Calculated properties

| formula | symmetry | case | theory | remark | result | lab value |
|---|---|---|---|---|---|---|
| ordered Sn0.5Ge0.25Si0.25 | P3m1 | point defect Bi_Sn (next to 4 Sn), 6.25% Bi | PBEsol | - | electronic density of states near the Fermi level (within about 0.4 eV) 0.202 states/eV per atom | - |
| Nb2SbO7F | Amm2 | - | LDA | doubtful: the cell and its end members may not have kept one structure | Sb3O7F–Nb3O7F mixing energy (Cmmm endmembers as reference) 22.97 meV per atom | - |
| 2H-silicon carbide(10-10) | - | 8.0 Å film, hydrogen-capped | RPBE | - | ionization potential (IP) 4.9 eV | - |
| ordered Al0.25In0.75As0.5Sb0.5 | Fmm2 | - | PET-OMAD-S+D3(BJ) (machine-learned potential) | - | Voigt–Reuss–Hill shear modulus 22.94 GPa; Young's modulus (Voigt–Reuss–Hill average) 60.23 GPa; highest Gamma-point phonon wavenumber of the calculated cell 327.8 1/cm; In2AsSb–Al2AsSb mixing energy (P-4m2 endmembers as reference) 0.906 meV per atom | - |
| Li3Cl2I(100) | I4/mmm | 7.8 Å film | PBEsol | - | ionization potential (IP) 5.2 eV | - |
| selenium disulfide | C2 | - | r2SCAN+rVV10 | doubtful: the cell and its end members may not have kept one structure | ΔH_mix from the P3221 end members Se and S 21.14 meV per atom | - |
| CdGeP2 | R3m | (11-20) surface, 4.0 Å film | LDA | - | ionization potential (IP) 5.7 eV | - |
| RuNiGe2(100) | P2_1 | 14.1 Å film | PBE | - | E_vac − EF 4.5 eV | - |
| η-AuSn4 | Ccce | - | r2SCAN | - | electronic density of states near the Fermi level (within about 0.2 eV) 0.411 states/eV per atom | - |
| titanium nitride(11-20) | P-6m2 | 5.7 Å film | PET-OMat-S (machine-learned potential) | - | γ_surf 2.1 J m-2 | - |
| ordered Ge1.5Si1.5N4 | C2 | point defect O_i^0, 28-atom cell, from the pure elements | MACE-MPA-0 (machine-learned potential) | - | formation energy 1.5 eV | - |
| monoclinic hafnium oxide(001) | - | 10.5 Å film | HSE06 | doubtful: the cells may differ in a second way, such as a distortion that only some of them made, so their differences needn't come from the stated change | ionization potential (IP) 8.3 eV | - |
| Ca2CuO2Br2 | I4/mmm | sheet, 2 layers | RPBE | - | E_vac − EF 5.4 eV | - |
| ordered CdSe0.5Te0.5(11-20) | P3m1 | 8.9 Å film | PBEsol | - | γ_surf 0.2 J m-2 | - |
| HgZnSeTe | R3m | - | Stillinger-Weber (force field) | - | C44 20.18 GPa; VRH Poisson's ratio 0.329; polycrystalline longitudinal sound velocity 3.414 km/s; shear sound speed (polycrystalline) 1.725 km/s; ΘD (elastic) 189.2 K | - |
| ThCN | C2/m | point defect Zr_Th, 1 in 8 | HSE06 | - | calculated largest eigenvalue gap in the neighborhood of the Fermi level 2.335 eV; calculated energy separation between the highest filled and lowest empty states 2.335 eV | - |
| ilmenite cadmium metastannate(11-20) | R-3 | 5.5 Å film | PBE | - | ionization potential (IP) 6.7 eV | - |
| MgLuIn3Ga3 | P-4m2 | point defect Mg_Lu^0, 32-atom cell | PBEsol | - | electronic density of states near the Fermi level (within about 0.4 eV) 0.431 states/eV per atom | - |
| ordered In0.2Ga0.6Al0.2P | R3m | - | PET-OMat-S (machine-learned potential) | without LO-TO splitting | maximum zone-center phonon frequency (no LO-TO splitting) 438 1/cm | - |
| ordered Ge2Sn0.5Si0.5N4 | R3m | point defect V_N^0 (next to 3 Ge and 1 Sn), 28-atom cell, from the pure elements | MACE-MPA-0+D3(BJ) (machine-learned potential) | - | formation energy 1.9 eV | - |
| titanium monosilicide | Cmmm | - | PBE | - | enthalpy of formation -0.5 eV atom⁻¹ | TiSi (orthorhombic, Pnma): formation enthalpy -39.2 kcal/mol, or -0.85 eV/atom |
| GeSc2Te4 | I-4m2 | (100) surface, 8.7 Å film | HSE06 | - | electron affinity χ 3.8 eV | - |
| B2 CoFe | Pm-3m | - | PBEsol | - | magnetic moment 2.3 μB per atom | saturation moment per atom 2.35 μB (CuZn type, 0 K, ordered state) |
| WZ gallium arsenide(11-20) | - | 4.0 Å film | WC | - | ionization potential (IP) 5.5 eV | GaAs (F-43m): ionisation energy 5.56 eV |
| InBP2(11-20) | R3m | 7.4 Å film | PBEsol | - | ionization potential (IP) 5.0 eV | - |
| TaCo2Al(110) | P4/mmm | 9.8 Å film | PBE | doubtful: it includes the strain energy of another functional's geometry | γ_surf 2.5 J m-2 | - |
| ZrWC2(11-20) | P-6m2 | 4.6 Å film | PBEsol | - | E_vac − EF 3.7 eV | - |
| cubic antiperovskite Ba3NAs | - | - | rSCAN | - | calculated energy band gap 0.2 eV | - |
| Li2BaCaH6 | Fm-3m | - | PBEsol | doubtful: the cell and its end members may not have kept one structure | LiBaH3–LiCaH3 mixing energy (Pm-3m endmembers as reference) 24.07 meV per atom | - |
| ordered In0.5Ga0.25Al0.25N | Pm | - | PET-OMat-S (machine-learned potential) | - | average volume per atom 13 Å³ per atom | - |
| CdHgS2 | Cm | - | PET-OMat-S (machine-learned potential) | - | CdS–HgS mixing energy (P63mc endmembers as reference) 2.491 meV per atom | - |
| La2Pd3PtGa3Al3 | P3m1 | - | PBEsol | - | enthalpy of formation -0.9 eV atom⁻¹ | - |